First-principles data

| compound | symmetry | system | theory | remark | result |
|---|---|---|---|---|---|
| HfO₂ | - | primary Hf recoil, monoclinic baddeleyite structure, axes a < b < c, β = 99°, bonded to 7 O, 192-atom cell at 0 K, kicked along [-1 0.71 -0.52], 22° from pointing at a bonded neighbour, on a line that passes 0.8 Å from the O atom 4.9 Å ahead | r2SCAN molecular dynamics | this method missed its lab check in oxides | displacement threshold energy Ed for creating a stable defect of any kind 31.1 eV; threshold displacement energy for Frenkel pair formation (not necessarily involving the struck atom) 31.1 eV |
| ZB GaAs | - | complex formed by sulfur substituting for arsenic and antisite gallium on the arsenic sublattice, charge +1, spin 1, about Cs symmetry, nucleus: As with 4 Ga at 2.45 to 2.49 Å, 3.94 Å from the atom with the most spin, mean of 2 alike | hybrid DFT (HSE06) | the ground state is unsure; the isotropic part lacks core polarization; in a test radical the isotropic part was over 25% off the all-electron value | arsenic-75 hyperfine tensor eigenvalue with the smallest absolute value 8.52 MHz; arsenic-75 hyperfine tensor eigenvalue with the middle absolute value 9.78 MHz; largest-magnitude principal value of the ⁷⁵As hyperfine tensor 46.1 MHz |
| amorphous multicomponent oxide with In, Ga and Zn cations in a mole ratio of 1:2:1 | - | O atom (bonded to 2 Ga; 1.75 Å from the defect) at interstitial H (charge -1; as a hydroxyl; nearest metals Zn at 2.3 Å, Ga at 2.6 Å, In at 2.7 Å, In at 2.7 Å and In at 2.8 Å) | DFT (r2SCAN) | such values missed their lab check; a learned potential made the glass; metals trap two of the electrons, and in HSE06 such forms are almost never as stable as charge +1; includes a lasting rearrangement of the glass | ¹⁷O NMR quadrupolar coupling parameter C_Q 5.64 MHz; electric field gradient asymmetry parameter 0.32 |
| amorphous multicomponent oxide with In, Ga and Zn cations in a mole ratio of 2:1:3 | - | In atom (bonded to 5 O; 2.81 Å from the defect) at interstitial H (charge -1; as a hydroxyl; nearest metals Zn at 2.3 Å, In at 2.5 Å, Zn at 2.6 Å, In at 2.8 Å and In at 2.8 Å) | DFT (r2SCAN) | such values missed their lab check, which had only other elements; a learned potential made the glass; it may ionize in a larger cell; metals trap two of the electrons, and in HSE06 such forms are almost never as stable as charge +1 | ¹¹⁵In NMR quadrupolar coupling parameter C_Q -183 MHz; electric field gradient asymmetry parameter 0.64 |
| GeH₂(OH)-SiH₃ + NH₄⁺/F⁻ (aqueous Ge–Si cleavage, SiGe cluster model) | - | 3 further explicit waters, etchant at 1 mol/L, its parts already together, associative path | LC-ωPBE-D3(BJ)/SMD//B3LYP-D4 | this method missed its lab check; no saddle was found, so a constrained structure stands in for it | Gibbs free energy of the first transition state (Ge-F bond formation) relative to the separated reactants at 25 °C 43.9 kJ/mol; Gibbs energy at 25 °C of the second transition state, where the germanium–silicon bond breaks, referenced to infinitely separated reactants 152.4 kJ/mol |
| Al8SbAs7 | F-43m | interstitial Ag, an ordered alloy | DD-RSH-CAM | a lower state may be missing; this method missed its lab check | maximum stable charge state 1 e; lowest thermodynamically stable charge state 0.00 e |
| β-Si3N4(0001) with 6.0 Si-H and 6.0 NH per nm² | - | etch step (*N)2(*NH)SiH + HF(g) → (*N)2SiHF···*NH2 (HF adding across the Si-N back bond (to *NH)), 1.50 nm² cell | transition-state theory on HSE06-D3(BJ)//r2SCAN+rVV10 | r2SCAN+rVV10 missed its lab check on barriers | log10(r/s⁻¹) for barrier crossing per vacant site from the gas at 1 Torr and 25 °C -10.4; log10(r/s⁻¹) for barrier crossing per vacant site from the gas at 1 Torr and 250 °C -5.0; log10(r/s⁻¹) for barrier crossing per vacant site from the gas at 1 Torr and 600 °C -2.1; log10 of the rate constant in s⁻¹ for reaction from the adsorbed state at 25 °C -7.6; log10 of the rate constant in s⁻¹ for reaction from the adsorbed state at 250 °C 0.9; log10 of the rate constant in s⁻¹ for reaction from the adsorbed state at 600 °C 5.3 |
| monoclinic ZrO₂ | - | interstitial oxygen, net spin 1 μB at charge -1 and 0 μB at charge -2 | HISS | one charge is never the lowest (negative U); the host also self-traps holes; from an extrapolated curve; such barriers missed their lab check, and real ones can be far lower | classical activation energy for hole capture at charge -2, from the CC diagram 0.14 eV |
| a-In-Zn-O (cation ratio In:Zn = 1:5) | - | In atom (bonded to 5 O; 3.37 Å from the defect) at an O vacancy (charge 0; the missing O was bonded to 1 In and 3 Zn; nearest metals Zn at 1.7 Å, Zn at 1.7 Å, Zn at 1.7 Å, In at 2.5 Å and In at 3.4 Å) | LAK on r2SCAN geometries | such values missed their lab check, which had only other elements; a learned potential made the glass | ¹¹⁵In NMR quadrupolar coupling parameter C_Q -94 MHz |
| Langmuir–Hinshelwood reaction between Mo(NH₂)Cl₅* and H* giving Mo(NH₂)Cl₄* and HCl* on Mo/N-terminated beta-Mo₂N(001) | - | - | harmonic transition-state theory on rev-vdW-DF2 | this method missed its lab check on barriers; a much lower path may exist; only an estimate, as no saddle converged | common logarithm of the rate constant of the forward reaction in s⁻¹ per site, at 200 °C and unit coverages -3.5; common logarithm of the rate constant of the forward reaction in s⁻¹ per site, at 300 °C and unit coverages -0.7; common logarithm of the rate constant of the forward reaction in s⁻¹ per site, at 400 °C and unit coverages 1.2; common logarithm of the rate constant of the back reaction in s⁻¹ per site, at 300 °C and unit coverages -10.5 |
| cleavage of the Si–O bond by aqueous F⁻ in the Si(OH)₂F-OSi(OH)₃ cluster model of SiO₂ | - | 4 further explicit waters, etchant at 1 mol/L, associative path | ωB97M-V/SMD//B3LYP-D4 | this method missed its lab check | Gibbs free energy barrier at 25 °C (largest rise from the reactants or any preceding minimum) 62.2 kJ/mol; log10 of the per-bond transition state theory rate in s⁻¹ at 25 °C in 1 M etchant 1.9; base-10 logarithm of the second-order rate constant per bond in L/(mol·s) from the Eyring equation at 25 °C and infinite dilution 4.6 |
| H at the Σ5 (210)[001] symmetric tilt grain boundary in fcc Al | - | one solute atom per 0.89 nm² | DFT-PBEsol | the same calculation in r2SCAN missed its lab check | impurity segregation energy at the preferred site with respect to an interstitial position in bulk Al (negative = exothermic) -0.29 eV |
| amorphous organosilicate dielectric (SiCOH) containing one -CH3 group per silicon atom (simulated as Si₂₂C₂₂O₃₃H₆₆) | - | one Cl2 molecule, at one cell's bottleneck, centred 1.17 Å from the nearest atom of the undisturbed glass, closest contact Cl to H 2.51 Å | rev-vdW-DF2 on r2SCAN+rVV10 geometries | not checked against measurements; the glass is a bond-switching model; for the intact gas, which may also react with the glass; one of the path's saddles is unconfirmed, so the barrier may be too low; the top is approximate, as no saddle converged | permeation barrier (highest point on the lowest-barrier path through the glass, relative to the free gas) 0.51 eV; diffusion activation energy ED (maximum along the most favourable pathway through the glass, measured from the most stable site) 1.00 eV |
| Sc/Mo co-substituted Pca2₁ HfO₂ (Sc on 12.5% of cation sites, Mo on 6.25% of cation sites) | - | stress-free, one quasi-random Hf26Sc4Mo2O64 cell, uniform polarization reversal with oxygen crossing the cation planes, through Pbcm | DFT (LDA) | not checked against measurements | ferroelectric switching barrier 162.2 meV per formula unit; energy of the switched state relative to the initial state, with the dopant sites unchanged -0.9 meV per formula unit; half of the polarisation reversal 2P_s along the c-axis 70.3 μC cm⁻² |
| the transition state of the gas-phase reaction Ru(acac)2(CO) + cyclo[NHSiH2NHSiH2] → RuH(cyclo[NSiH2NHSiH2])(acac)2(CO) | - | singlet path; second reactant: a molecular model of a silazane ring of two Si; surface modeled: silicon nitride; acac: acetylacetonate | ωB97X-D3(BJ) | - | bond-breaking H···N distance 2.30 Å; Mayer bond order (MBO) of the H–N bond being broken 0.00; d(Ru–H) of the forming bond 1.51 Å; Ru–H Mayer bond order (forming bond) 0.89; d(Ru–N) of the forming bond 2.03 Å; Ru–N Mayer bond order (forming bond) 0.66 |
| O vacancy with added 2 H near the interface of Hf0.5Zr0.5O2/SiO2 on Si(001) | - | 0.1 Å into the amorphous SiO2 from interface 2, the first interface of SiO2 with Hf0.5Zr0.5O2 | TASK | one site in one model; one charge is only metastable; the same calculation in HSE06 missed its lab check | energy of the +2/0 charge transition level above the valence-band maximum of silicon -0.17 eV |
| HfZrO4 | Cmmm | Pt on Hf's site | DD-RSH-CAM | a charge may not be stable | ZPL energy for hole capture by the -1 charge state 3.81 eV; dFC (hole capture, initial charge state -1) 1.84 eV; average phonon energy ⟨ħω⟩ for hole trapping at a defect of charge -1 59 meV; HR factor S, lower limit (h⁺ capture, charge state -1) 30.9; classical barrier for nonradiative hole capture in charge state -1 0.53 eV; photoluminescence peak energy for radiative recombination of a valence-band hole with the defect in charge state -1 1.98 eV |
| amorphous multicomponent oxide with In, Ga and Zn cations in a mole ratio of 3:2:1 | - | Zn atom (neighbours O at 1.93, 1.97, 1.99 and 2.06 Å; nearest metal Ga at 3.10 Å), defect-free, quenched sample 8 | LAK ΔSCF on r2SCAN geometries | not checked against measurements; a learned potential made the glass | Zn 2p BE shift vs. mean Zn BE of the defect-free film 0.07 eV |
| Pd6/Ir(111) | - | lowest form found, unreacted with the surface | r2SCAN+rVV10 | this method missed its lab check; a larger cell may hold a lower, longer shape | Eb = [n E_adatom/slab − E_cluster/slab − (n − 1) E_slab]/n 0.31 eV; energy to remove one atom from the cluster as an isolated adatom 0.50 eV; energy released per atom on forming the adsorbed cluster from free gas-phase atoms (positive if exothermic) 4.32 eV; energy to split into supported clusters of 4 and 2 atoms 0.78 eV; energy to split into supported clusters of 3 and 3 atoms 0.78 eV |
| beta-Ga₂O₃ | - | beryllium substituting for gallium, charge 0, spin 1/2, on the Ga site with 4 O at a mean 1.84 Å, about Cs symmetry, nucleus: Be with 3 O at 1.60 to 1.65 Å, part of the defect, 1.98 Å from the atom with the most spin | hybrid DFT (HSE06) | - | p-orbital spin population in the atom's PAW sphere -0.004 electrons |
| amorphous HfO2 on amorphous Al2O3 | - | O atom (bonded to 2 Al at 1.85 to 2.04 Å and 1 Hf at 2.19 Å; 2.3 Å from the defect's centre; 1.2 Å into the amorphous Al2O3 from the interface) at an O vacancy (charge +2; 0.5 Å into the amorphous Al2O3 from the interface) in a stack | HSE06 ΔSCF | atoms' shifts narrowly missed their lab check; one small model of the interface; includes a wider rearrangement of the stack | O 1s core-level shift with respect to the mean binding energy in the interior of a-Al₂O₃ without the defect 1.07 eV |
| the gas-phase silylation Hf(N(CH3)2)4 + SiH2Cl2 → Hf(N(CH3)2)3(SiHCl2) + HN(CH3)2 | - | - | ωB97X-D3(BJ) | - | entropy change of the reaction at 298 K and 1 bar -2.0 J/(mol K); ΔZPE of reaction 13.1 kJ/mol |
| amorphous Ta2O5 with 4.7 OH per nm² | - | surface O atom (bonded to 2 H and Ta; donating an H bond to O; 2.3 Å below the adsorbate-free surface's top heavy atom) beside the adsorbed product of the step O-Zr(C5H5)(NMe2)2* + H2O → O-Zr(C5H5)(NMe2)(OH)* + HNMe2 (earlier: ZrCp(NMe2)3 binds at O-H and loses NMe2 as HNMe2), coverage 0.79 per nm² | r2SCAN ΔSCF on r2SCAN+rVV10 geometries | its lab check passed, but had no case like this; one small patch, and a learned potential made the glass; the surface is metastable, as it has a lower form; the product may have lower forms | BE(O 1s) relative to E_vac of the surface prior to adsorption (single-line experimental calibration) 538.81 eV; oxygen 1s core-electron binding energy shift (ΔCEBE) from the same level in the substrate 3.58 eV; O 1s BE shift from the substrate line (initial-state part only) 1.56 eV; final-state contribution to the O 1s core-level shift relative to the substrate peak 2.02 eV |
| diamond-cubic Ge | - | bismuth–vacancy pair, at the measured lattice, charge 0, spin 1/2, about Cs symmetry, nucleus: Ge with 3 Ge at 2.44 to 2.45 Å and 1 Bi at 2.76 Å, 4.58 Å from the atom with the most spin, mean of 2 alike | DD-PBE0 on HSE06 geometries | probably depends on the cell's size; sensitive to the k-mesh | atomic spin population (Voronoi partitioning) 0.029 electrons |
| short-circuited TiN(111)/Pca2_1-Hf₀.₅Zr₀.₅O₂(001)/TiN(111) heterostructure with each electrode terminated by its Ti plane | - | 8 cation planes thick, ordered alloy, rock-salt TiN strained to fit the film, abrupt single-domain model, polarization counted from cubic fluorite, with 1/2 H added for each outermost cation at its top interface, polarized toward the top interface | PBEsol with a finer k-mesh on r2SCAN+rVV10 geometries | not checked against measurements; the reference film became distorted at an interface; includes any change in the interface's reconstruction | change in total energy upon H addition to the stoichiometric interface, vs. H₂ at 0 K, uncorrected -0.55 eV per H added |
| RhSi | P2₁3 | B20 structure, in tension along [110], other stresses relaxed | RPBE | not checked against measurements; the crystal gives way abruptly | engineering strain corresponding to the ideal tensile strength 8.4 % |
| reaction MoCp(CO)2* → Mo(CO)2* + (Cp)* on Mo(110) precovered with 11.4 O per nm² | - | 1.75 nm² cell | harmonic transition-state theory on RPBE//rev-vdW-DF2 | the layer has a lower arrangement that the search missed; the barrier may be far too high, as the path may not begin at the reactant's lowest pose; the surface itself rearranges; the layer rearranges into a higher form than its reference, and a lower one may exist; the saddle is mainly another motion than the bond's breaking | lg(k_fwd/s⁻¹) at 200 °C -17.8; lg(k_fwd/s⁻¹) at 300 °C -12.2; lg(k_fwd/s⁻¹) at 400 °C -8.2 |
| reaction ZrCp2Cl2* + H* → ZrCp2Cl* + HCl* on Al-terminated D023-ZrAl3(110) | - | - | harmonic transition-state theory on optB88-vdW//rev-vdW-DF2 | the same calculation in rev-vdW-DF2 missed its lab check on barriers; the path's real top is probably higher; only an estimate, as no saddle converged | common logarithm of the rate constant of the forward reaction in s⁻¹ per site, at 200 °C and unit coverages -4.7; common logarithm of the rate constant of the forward reaction in s⁻¹ per site, at 300 °C and unit coverages -1.5; common logarithm of the rate constant of the forward reaction in s⁻¹ per site, at 400 °C and unit coverages 0.7; common logarithm of the rate constant of the back reaction in s⁻¹ per site, at 300 °C and unit coverages 9.1 |
| solid Hg(SiMe3)2 | - | molecular crystal, space group Ccce, 4 formula units per primitive cell | r2SCAN+rVV10//rev-vdW-DF2 | the same calculation in rev-vdW-DF2 missed its lab check on differences between like compounds; melting and decomposition are ignored; a very soft mode may overstate the entropy and pressure | common logarithm of the equilibrium vapor pressure in Pa at 25 °C -0.6; common logarithm of the equilibrium vapor pressure in Pa at 75 °C 1.7; common logarithm of the equilibrium vapor pressure in Pa at 125 °C 3.5; T_sub(P_vap = 1 Torr) 358 K |
| HfO₂ (polar orthorhombic Pca2₁) doped with Ca on 6.25% of the cation sublattice and charge-balanced by vacancies on 3.12% of O sites | - | (111) film at +2% biaxial strain, one quasi-random Hf30Ca2O62 cell, uniform polarization reversal through the tetragonal structure | r2SCAN+rVV10 | this method missed its lab check; the tetragonal structure is distorted; real films switch at far lower fields | forward-switching intrinsic Ec, from the steepest gradient of the energy–polarization path 10.1 MV/cm; intrinsic Ec from the steepest slope of the path (backward) 5.7 MV/cm |
| MoC | P-6m2 | gallium diffusion via vacancies, on Mo's site, paired with a vacancy of Mo | optB86b-vdW on r2SCAN geometries | not checked against measurements; the host rearranges differently round the pair and the lone vacancy | solute–vacancy binding enthalpy at 0 K (positive when the pair is bound) 0.76 eV |
| *Al(C₂H₅)₂ → *Al(C₂H₅) + *C₂H₅ on the Al-terminated (10-11) facet of Ni₂Al₃ | - | - | RPBE//rev-vdW-DF2 | this method puts whole depositions too far uphill | reaction energy for separately adsorbed reactants and products -0.80 eV |